Simulation summary

* bixbyite In₂O₃ [Ia3̄], Ru_In, charge +1, spin 1, on the In site with 6 O at a mean 2.18 Å, about Ci symmetry, nucleus: In with 6 O at 2.12 to 2.29 Å, 3.34 Å from the atom with the most spin, mean of 2 alike: DD-PBE0 on HSE06 geometries (remark: the sign means little, as η is near 1) quadrupole coupling eQVzz/h of ¹¹⁵In -134 MHz
* wurtzite GaN [P63mc], Al on Ga's site next to B on Ga's site, charge +1, spin 1/2, about Cs symmetry, nucleus: B with 3 N at 1.53 Å, part of the defect, 2.77 Å from the atom with the most spin: DD-PBE0 on HSE06 geometries isotropic ¹¹B hyperfine coupling a 0.25 MHz, axial ¹¹B hyperfine coupling b (A∥ = a + 2b) 0.61 MHz, quadrupole coupling eQVzz/h of ¹¹B 3.63 MHz, net spin on the atom (in its Voronoi cell) 0.000 electrons
* In1 P1, nearest-neighbor P_In–V_In pair, charge -1, Cs symmetry, local vibrational mode: the highest of 10 found about its light atoms, mainly a stretch of P-P: RPBE at r²SCAN's lattice (remark: further local modes may be missing) harmonic wavenumber (64-site cell, one k-point) 410 cm-1
* amorphous Ga-Zn-O with Ga:Zn = 1:2, O atom (neighbours Ga at 1.83 Å (which has 4 O), Zn at 2.03 Å (4 O), Zn at 2.03 Å (4 O), Zn at 2.11 Å (5 O)), defect-free, quenched sample 3: r2SCAN (remark: not checked against measurements; a learned potential made the glass) initial-state O 1s binding-energy shift (relative to its element's mean in the defect-free film) 0.36 eV
* amorphous Ga-Zn oxide (Ga:Zn = 1:1), O atom (bonded to 2 Ga and 1 Zn; 3.91 Å from the defect) at an O vacancy (charge +2; the missing O was bonded to 2 Ga and 2 Zn; nearest metals Ga at 1.9 Å, Zn at 2.2 Å, Zn at 2.3 Å, Ga at 3.3 Å and Zn at 3.6 Å): HSE06 on r²SCAN geometries (remark: such values missed their lab check; a learned potential made the glass; includes a lasting rearrangement of the glass) quadrupole coupling C_Q of ¹⁷O 5.61 MHz
* bare 4H-SiC(11-20), surface C atom (bonded to H and 3 Si; level with the adsorbate-free surface's top heavy atom) beside reacted HF (split into F (on Si) and H (on C)), coverage 0.93 per nm²: r²SCAN+rVV10 (remark: other products may be lower) bond length C-H 1.10 Å, shortest bond length C-Si 1.83 Å, longest bond length C-Si 1.91 Å
* amorphous indium gallium zinc oxide with an atomic ratio of In:Ga:Zn = 2:3:1, O atom (bonded to 3 Ga; 2.90 Å from the defect) at an O vacancy (charge 0; the missing O was bonded to 2 In and 2 Ga; nearest metals Ga at 1.6 Å, In at 1.8 Å, In at 2.5 Å, Ga at 2.8 Å and Zn at 2.9 Å): LAK on r²SCAN geometries (remark: such values missed their lab check; a learned potential made the glass) quadrupole coupling C_Q of ¹⁷O 5.04 MHz
* Q³ α-cristobalite SiO₂(101) surface (4.9 SiOH nm⁻²), band of the bend of OH bonded to Si (mixed with the Si-O stretch of OH bonded to Si; motion of the slab's own bonds; the lower in wavenumber of 2 such; one mode per cell) at the reacting site after the step Y-O-H* + HfCl4 → Y-O-HfCl3* + HCl (earlier: YCp3 binds at O-H and loses Cp as CpH, then H2O replaces the grafted group's Cp with OH, releasing CpH (twice)), 1.6 nm² cell: PBEsol (remark: not checked against measurements; another conformer than in r2SCAN+rVV10; one OH had gained or lost an atom beforehand, which the equation doesn't show; the product may have lower forms; less sure, as it couples to atoms that were held) infrared intensity (per cell, field normal to the surface) 110 km/mol
* Al1 Os1 [Pm3̄m], zinc diffusing by the vacancy mechanism, on Os's site, paired with a vacancy of Os: PBEsol on r²SCAN geometries (remark: not checked against measurements) solute-vacancy binding energy (positive if they attract) 0.27 eV
* argon interfacial diffusion at the coincidence-lattice interface of Ru(0001) against Ti-terminated TiN(111), matched at 16:13 surface cells, rotated by 13.9°, TiN strained by 0.3% and 0.3%: r2SCAN (remark: this method missed its lab check; an idealized interface) activation energy including any defect formation (along [2-1-10]) 3.30 eV, activation energy including any defect formation (along [01-10]) 3.30 eV, activation energy in the easiest direction minus the bulk's -0.41 eV, activation energy in the easiest direction minus the bulk's, plus the segregation energy -2.28 eV
* C on O's site near the interface of amorphous Al2O3 on bixbyite In2O3(001), 2.5 Å into the bixbyite In2O3 from interface 1: r2SCAN (remark: one site in one model; shallow levels aren't counted; the defect moves or rebonds away from this site; includes a wider rearrangement of the stack) stable charge with the Fermi level at the VBM of bixbyite In2O3 6 e, stable charge with the Fermi level at the CBM of bixbyite In2O3 2 e
* an SnS-type monolayer of Sn2SeTe (Sn and Se above, Sn and Te below), uniform polarization reversal at fixed lattice, s is the path length over all atoms: r²SCAN+rVV10 (remark: not checked against measurements) polar displacement of the metals along the armchair axis at s = 0.1 Å 0.31 Å, polar displacement of the metals along the armchair axis at s = 0.2 Å 0.25 Å, polar displacement of the metals along the armchair axis at s = 0.32 Å 0.17 Å, polar displacement of the metals along the armchair axis at s = 0.42 Å 0.09 Å, polar displacement of the metals along the armchair axis at s = 0.52 Å 0.00 Å